{"compound": "SrAu2ZnSn", "space_group": "C2", "method": "PET-OMat-S (machine-learned potential)", "enthalpy of formation [eV atom⁻¹]": -0.52}
{"compound": "Ge3Si3C2", "space_group": "Pm", "system": "biaxially strained by +1.5% in the (001) plane, cell otherwise fixed", "method": "HSE06", "DOS near E_F (about ±0.2 eV) [states/eV per atom]": 0.063}
{"compound": "Li2BrI", "space_group": "P4/mmm", "method": "LDA", "conduction-band effective mass [m_0]": 0.33}
{"compound": "Sr2SeI2", "space_group": "R-3m", "method": "HSE06+D3", "mass per unit volume [g/cm^3]": 4.281, "average nearest-neighbor distance [Å]": 3.203, "a-axis length [Å]": 4.576, "unit-cell edge length c [Å]": 32.60, "⟨d_NN⟩ (Se site, 6-fold coordination) [Å]": 3.174}